DFT results

Cs₂LiRhF₆ (cesium lithium rhodium fluoride) (Fm3̄m)
functional: PET-MAD-S 1.6 (machine-learned potential)
remark: without LO-TO splitting
top optical phonon: 480 cm-1

HfVO4 (P4/nmm)
functional: r2SCAN
volume: 9.8 Å³/atom

intermetallic Pt₇Pd (Fm3̄m), (001)-plane biaxial strain: +2.25%
functional: r2SCAN
volume: 15.4 Å³/atom

Hf₃Zr₂VN₆ (hafnium zirconium vanadium nitride) (P3m1)
functional: HSE06
energy of formation: -1.57 eV/atom